| Crystal | Space group | System | Functional | Remark | Computed VBM–CBM gap [eV] | experiment |
|---|---|---|---|---|---|---|
| PdNiGe2 | - | (100) film, about 9 Å thick (on the ordered crystal's own axes), with Co for the outermost Ni | GGA-PBE | - | 0.00 | - |
| ordered GeTe0.5Se0.5 | Pmc21 | two-dimensional crystal, 2-layer slab | PBE0@PBE | doubtful: the cells may differ in a second way, such as a distortion that only some of them made, so their differences needn't come from the stated change | 1.52 | - |
| sodium lanthanum oxide NaLaO2 | - | (110) slab, around 8 angstroms thick, outermost lanthanum swapped out for lutetium | HSE06@PBE | - | 3.55 | - |
| HfS2 | P63/mmc | sheet, 2 layers | rVV10 | - | 0.75 | bulk HfS2 (P-3m1): band gap 1.96 eV (indirect) |